Calculated properties

1. hexagonal nickel manganese telluride (Ni2MnTe3) (P63/mmc): r2SCAN+rVV10 density 7.59 g/cm³, energy above competing phases 66 meV/atom, cohesive energy 3.73 eV/atom, states at Fermi level 0.43 per eV per atom
2. Pt5Cu2Sn (Pbam): r²SCAN density 16.90 g/cm³, energy above competing phases 31 meV/atom, cohesive energy 5.17 eV/atom, states at Fermi level 0.62 per eV per atom
3. orthorhombic yttrium nickel zinc silicide (Y2NiZnSi2) (Pmm2): r²SCAN density 5.23 g/cm³, energy above competing phases 7 meV/atom, cohesive energy 4.73 eV/atom, states at Fermi level 0.52 per eV per atom
4. orthorhombic strontium tin oxide (SrSnO2) (Pmmn): r2SCAN+rVV10 density 4.82 g/cm³, energy above competing phases 187 meV/atom, cohesive energy 4.97 eV/atom
5. Nb3Te2 (I4/mmm): rev-vdW-DF2 density 7.91 g/cm³, energy above competing phases -9 meV/atom, states at Fermi level 0.53 per eV per atom
6. orthorhombic zirconium titanium nitride (ZrTiN) (Cmmm): r²SCAN density 5.98 g/cm³, cohesive energy 6.44 eV/atom, states at Fermi level 0.488 per eV per atom
7. cubic intermetallic Re12Fe17 (I-43m): r²SCAN density 13.34 g/cm³, energy above competing phases 179 meV/atom, cohesive energy 5.68 eV/atom, states at Fermi level 0.59 per eV per atom
8. BaZn2O3 (Immm): r²SCAN density 6.59 g/cm³, cohesive energy 4.28 eV/atom
9. monoclinic niobium sulfide (Nb2S) (C2/m): r²SCAN density 6.83 g/cm³, energy above competing phases 16 meV/atom, cohesive energy 6.05 eV/atom, states at Fermi level 0.55 per eV per atom
10. 6H-Ba3SrTa2O9: r²SCAN density 6.74 g/cm³, energy above competing phases -20 meV/atom, cohesive energy 6.57 eV/atom
11. Zr2Mo2C3 (R-3m): r²SCAN density 7.64 g/cm³, energy above competing phases 73 meV/atom, cohesive energy 7.05 eV/atom, states at Fermi level 0.44 per eV per atom
12. rhombohedral KNiAsO4 (R-3): r2SCAN+U density 3.81 g/cm³, energy above competing phases -35 meV/atom
13. orthorhombic intermetallic TiTa6W5 (Immm): r²SCAN density 16.81 g/cm³, energy above competing phases 13 meV/atom, cohesive energy 7.77 eV/atom, states at Fermi level 0.80 per eV per atom
14. β′-As2Te3 (P21/m): r2SCAN+D4 density 6.11 g/cm³, energy above competing phases 17 meV/atom; vs experiment: As2Te3 (monoclinic, C2/m): density 6.25 g/cm³
15. Hf3MnCo8 (R3m): r²SCAN density 11.10 g/cm³, energy above competing phases 12 meV/atom, cohesive energy 5.28 eV/atom, states at Fermi level 0.87 per eV per atom
16. MgCd4O5 (I-4): r²SCAN density 6.02 g/cm³, energy above competing phases 102 meV/atom, cohesive energy 3.52 eV/atom
17. orthorhombic scandium tin telluride (Sc2SnTe) (Cmcm): r²SCAN density 5.68 g/cm³, cohesive energy 4.40 eV/atom, states at Fermi level 0.514 per eV per atom
18. hexagonal SrSb2O(BO3)2 (P63/m): r2SCAN+rVV10 density 4.95 g/cm³, energy above competing phases 65 meV/atom, cohesive energy 5.62 eV/atom
19. orthorhombic rubidium hafnium oxide (Rb2HfO3) (Cmcm): r²SCAN density 5.69 g/cm³, energy above competing phases -50 meV/atom, cohesive energy 5.43 eV/atom
20. monoclinic Ag2GeS3 (P21/c): r²SCAN density 4.67 g/cm³, energy above competing phases 11 meV/atom, cohesive energy 3.37 eV/atom; vs experiment: Ag2GeS3 (orthorhombic, Cmc21): density 4.828 g/cm³ (calculated from lattice parameters, X-ray)
21. Pb3S2Br2 (C2/m): optB86b-vdW density 6.34 g/cm³, energy above competing phases 34 meV/atom
22. orthorhombic CuInSeS (I212121): r2SCAN+rVV10 density 5.34 g/cm³, energy above competing phases 4 meV/atom, cohesive energy 3.72 eV/atom
23. Fe4Si (I4/m), no spin: r²SCAN density 8.21 g/cm³, cohesive energy 4.30 eV/atom, states at Fermi level 1.856 per eV per atom
24. orthorhombic lithium iron silicide (LiFeSi) (Pmmn), spin-restricted: r²SCAN density 3.99 g/cm³, cohesive energy 3.65 eV/atom, states at Fermi level 0.699 per eV per atom